Calculations on perovskite HgMnO3 with DFT-r2SCAN yield a highest magnetic moment on any atom of 2.49 μ_B, a magnetic polarization J of 0.00 T and an energy change from FM to the most stable non-FM ordering of -16 meV per magnetic atom. Calculations on trigonal Na3OsO5 [P3121, #152] with DFT-r2SCAN yield a highest magnetic moment on any atom of 0.35 μ_B, a magnetic polarization J of 0.00 T and an energy change from FM to the most stable non-FM ordering of -5 meV per magnetic atom. Calculations on K3Mn2O8 [R-3m] with DFT-r2SCAN yield a highest magnetic moment on any atom of 0.42 μ_B, a magnetic polarization J of 0.06 T and a spin polarization ratio at the Fermi energy (absolute value) of 100 %. With DFT-r2SCAN, we obtain for hexagonal LiScTl [P63/mmc, #194] a highest magnetic moment on any atom of 0.06 μ_B, a magnetic polarization J of 0.01 T, a spin polarization ratio at the Fermi energy (absolute value) of 52 % and an energy change from FM to the most stable non-FM ordering of 0.0 meV per magnetic atom. Calculations on FeRhAs [Pnma] with DFT-r2SCAN yield a highest magnetic moment on any atom of 2.47 μ_B, a magnetic polarization J of 0.00 T, a spin polarization ratio at the Fermi energy (absolute value) of 0.0 % and an energy change from FM to the most stable non-FM ordering of -20.1 meV per magnetic atom. Calculations on tetragonal Ba3Gd2O5Br2 [I4/mmm, #139] with r2SCAN+rVV10 yield a highest magnetic moment on any atom of 6.78 μ_B, a magnetic polarization J of 0.00 T and an energy change from FM to the most stable non-FM ordering of -1 meV per magnetic atom. With PBE+U, we obtain for monoclinic NiFeO(AsO4) [C2/c, #15] a highest magnetic moment on any atom of 3.89 μ_B, a magnetic polarization J of 0.00 T and an energy change from FM to the most stable non-FM ordering of -69 meV per magnetic atom. With DFT-PBE, we obtain for CaGd2BeO5 [I4/mcm] a highest magnetic moment on any atom of 6.78 μ_B, a magnetic polarization J of 0.00 T and an energy change from FM to the most stable non-FM ordering of -6 meV per magnetic atom. Calculations on rhombohedral Li2Fe2(SO4)2F3 [R3, #146] with r2SCAN+U (remark: the magnetic order is undecided) yield a highest magnetic moment on any atom of 3.96 μ_B, a magnetic polarization J of 0.06 T and an energy change from FM to the most stable non-FM ordering of -43 meV per magnetic atom. Calculations on tetragonal Fe2Co4BeAs [P4/mmm, #123] with DFT-r2SCAN yield a highest magnetic moment on any atom of 3.02 μ_B, a magnetic polarization J of 1.48 T, a spin polarization ratio at the Fermi energy (absolute value) of 96 % and an energy change from FM to the most stable non-FM ordering of 244 meV per magnetic atom. Calculations on orthorhombic PbEu3Te4 [Pmmm, #47] with r2SCAN+rVV10 (remark: the magnetic order is undecided) yield a highest magnetic moment on any atom of 6.91 μ_B, a magnetic polarization J of 0.88 T, a spin polarization ratio at the Fermi energy (absolute value) of 100 % and an energy change from FM to the most stable non-FM ordering of 1 meV per magnetic atom. Calculations on orthorhombic NbVS2 [Pnnm, #58] with DFT-r2SCAN yield a highest magnetic moment on any atom of 1.85 μ_B, a magnetic polarization J of 0.00 T and a spin polarization ratio at the Fermi energy (absolute value) of 0.0 %. Calculations on tetragonal VReF6 [P4/mmm, #123] with r2SCAN+U yield a highest magnetic moment on any atom of 2.06 μ_B, a magnetic polarization J of 0.00 T and an energy change from FM to the most stable non-FM ordering of -173 meV per magnetic atom. With DFT-r2SCAN, we obtain for monoclinic CuMnF5 [C2/c, #15] a highest magnetic moment on any atom of 3.15 μ_B, a magnetic polarization J of 0.40 T, a spin polarization ratio at the Fermi energy (absolute value) of 100 % and an energy change from FM to the most stable non-FM ordering of -70.3 meV per magnetic atom. Calculations on NiTa3S6 [Cm] with r2SCANh yield a highest magnetic moment on any atom of 1.46 μ_B, a magnetic polarization J of 0.12 T and an energy change from FM to the most stable non-FM ordering of -1 meV per magnetic atom. Calculations on rhombohedral Rb3Mn2F9 [R-3m, #166] with r2SCAN+U+rVV10 (remark: the magnetic order is undecided) yield a highest magnetic moment on any atom of 3.38 μ_B, a magnetic polarization J of 0.45 T, a spin polarization ratio at the Fermi energy (absolute value) of 100 % and an energy change from FM to the most stable non-FM ordering of 0.0 meV per magnetic atom.